Calculated properties

According to ωB97M-V//ωB97X-D3(BJ), the gas-phase dissociative electron attachment e⁻ + CH2ClI → CHClI⁻ + H (remark: not checked against measurements) has a thermodynamic threshold energy at 0 K of 2.42 eV.

According to r2SCAN-D4//ωB97X-D3(BJ), the gas-phase dissociative ionization e⁻ + Ir(chd) → Ir + chd⁺ + 2 e⁻ (chd: 1,3-cyclohexadiene) (remark: not checked against measurements; includes a large, rough spin-orbit shift) has a thermodynamic threshold energy at 0 K of 10.37 eV.